## V$_{2}$AlFe$_{5}$ in C222
DFT-PBEsol results
remark: doubtful: the cell and its end members may not have kept one structure
excess enthalpy over a mechanical mixture of I4/mmm VAl$_{3}$ and I4/mmm VFe$_{3}$: -59.20 meV/atom

## AuAg$_{5}$(10$\bar{1}$0) surface in P$\bar{6}$2m, 4.3 Å film
DFT-HSE06 results
remark: doubtful
density of electronic states g(E) within roughly 0.2 eV on either side of the Fermi level: 0.296 states/eV per atom

## Cd3O2Cl2 in P21/c
DFT-HSE06 results
volume: 18.9 A^3/atom

## h-tungstic oxide in P6/mmm, substitutional Pt on the W site, 16.7% Pt
revTPSS results
net spin magnetization integrated over the cell: 2 μ_B
maximum spin magnetic moment on a single atom: 0.543 μ_B

## Hf$_{3}$Pd$_{3}$BiSb$_{2}$ in P$\bar{6}$2m
DFT-PBEsol results
volume: 19.5 A^3/atom

## Cd7HgSe7Te in Cm, neutral Se vacancy (site 7 of 7), 32-atom cell
HLE16 results
calculated largest spacing between adjacent energy levels near the Fermi level: 1.353 eV
calculated gap between the highest occupied and lowest unoccupied levels: 1.353 eV

## LiRhS$_{2}$(10$\bar{1}$0) surface in P$\bar{3}$m1, 12.4 Å film
DFT-HSE06 results
CBM depth below vacuum: 4.92 eV

## SrGe$_{2}$P$_{2}$ in R$\bar{3}$m
DFT-HSE06 results
remark: doubtful: it includes the strain energy of another functional's geometry
formation energy per atom: -0.42 eV/atom

## GaAl$_{3}$As$_{3}$Sb in Pmm2, neutral F interstitial defect, 32-atom cell
mBJ results
calculated largest spacing between adjacent energy levels near the Fermi level: 1.375 eV
calculated gap between the highest occupied and lowest unoccupied levels: 0.000 eV

## HfZr5N5 in C2/m, (100) surface, 9.6 Å film
BEEF-vdW results
remark: doubtful
density of electronic states g(E) within roughly 0.2 eV on either side of the Fermi level: 0.523 states/eV per atom

## HfAg$_{3}$(100) surface in P4/nmm, 9.6 Å film
DFT-PBEsol results
specific surface energy: 1.52 J m⁻²

## Ba$_{3}$In$_{2}$O$_{6}$ in I4/mmm, substitutional Tl on the In site, 1 in 6
MACE-MPA-0+D3(BJ) (machine-learned potential) results
ΔE$_{sub}$: 2.22 eV

## Y$_{5}$Te(110) surface in P4/mmm, 5.4 Å film
DFT-PBEsol results
density of electronic states g(E) within roughly 0.2 eV on either side of the Fermi level: 1.524 states/eV per atom

## Ta$_{2}$Ni$_{3}$ in P4/nmm, substitutional vanadium on the Ta site (10-fold site), 1 in 16
DFT-PBEsol results
density of electronic states g(E) within roughly 0.4 eV on either side of the Fermi level: 0.546 states/eV per atom

## Sr$_{2}$SeBr$_{2}$, atomically thin sheet
HSE03 results
remark: doubtful: the step to a band edge, which was taken from another method's bands, may not hold here
calculated largest spacing between adjacent energy levels near the Fermi level: 4.064 eV
calculated gap between the highest occupied and lowest unoccupied levels: 4.064 eV

## Pt6Ni5P in Immm, (001) surface, 5.7 Å film
DFT-PBEsol results
specific surface energy: 2.45 J m⁻²